{"formula": "orthorhombic ZnAu2(SO4)4", "sg": "Fdd2", "xc": "DFT (r2SCAN)", "mean Bader atomic volume of zinc [Å3]": 8.6, "mean Bader atomic volume of gold [Å3]": 19.2, "mean Bader atomic volume of sulfur [Å3]": 3.6, "mean Bader atomic volume of oxygen [Å3]": 15.0}
{"formula": "monoclinic Y6Pt2S", "sg": "P21/c", "xc": "DFT (r2SCAN)", "S-site Vzz [×10²¹ V/m²]": -1.04, "EFG asymmetry parameter η at the S site": 0.76, "modulus of the sulfur nuclear quadrupole coupling e²Qq/h [MHz]": 1.75, "highest pure quadrupole resonance frequency of sulfur [MHz]": 0.956}
{"formula": "tetragonal MgMnGa4Se8", "sg": "P-4", "xc": "r2SCAN+rVV10", "logarithmic derivative of the magnetic moment with respect to volume": 0.04, "inverse volume compressibility [GPa]": 40.9}
{"formula": "tetragonal Ag2CdSnTe4", "sg": "I-42m", "xc": "r2SCAN+rVV10 shifted to the HSE06 gap", "zero-frequency electronic refractive index": 3.24, "high-frequency dielectric constant ε∞": 10.5, "index of refraction n for 589 nm light": 2.84, "long-wavelength refractive-index anisotropy": 0.106, "optical birefringence at 589 nm": 0.372, "energy at which direct absorption first reaches 1 per micrometre [eV]": 0.63}